DFT results

## Y2Pt (Pnma), (001) surface, 17.4 Å film
DFT (r2SCAN) results
average nearest-neighbor distance: 2.795 Å
z_max − z_min of the slab's atomic positions: 16.14 Å
minimum interatomic distance: 2.680 Å

## TaMoN(112̄0) slab (R3m), 4.4 Å thick film
DFT (r2SCAN) results
average nearest-neighbor distance: 2.014 Å
z_max − z_min of the slab's atomic positions: 3.146 Å
minimum interatomic distance: 1.924 Å

## UTi2O6 (C2/m), (110) surface, 3.4 Å film
DFT (PBEsol) results
average nearest-neighbor distance: 1.878 Å
z_max − z_min of the slab's atomic positions: 2.415 Å
minimum interatomic distance: 1.827 Å

## Mn₂Al(1 0 1) slab (I4/mmm), 10.5 Å thick film
DFT (r2SCAN) results
remark: doubtful
average nearest-neighbor distance: 2.334 Å
z_max − z_min of the slab's atomic positions: 9.258 Å
minimum interatomic distance: 2.147 Å